Computed values

| Crystal | Case | Functional | Remark | Et − EV (0/-1, m-ZrO2) [eV] |
|---|---|---|---|---|
| an O vacancy near the interface of monoclinic ZrO2(001) on amorphous SiO2 | 0.8 Å into the monoclinic ZrO2 from interface 2, at a site bonded to 2 Zr | r²SCAN | one site in one model; one charge is only metastable; the same calculation in HSE06 missed its lab check | 4.23 |